Simulation summary

Calculations on an In atom (bonded to 5 O; 2.75 Å from the defect) at an O vacancy holding one H (charge +1; as H on metal; the missing O was bonded to 2 In and 2 Ga; nearest metals Ga at 1.9 Å, In at 2.2 Å, Ga at 2.6 Å, In at 2.8 Å and In at 3.5 Å) in InGaZnO4 (amorphous, quench rate = 270 K/ps) with HSE06 on r²SCAN geometries (remark: such values missed their lab check, which had only other elements; a learned potential made the glass) yield a QCC C_Q for In-115 of 256 MHz.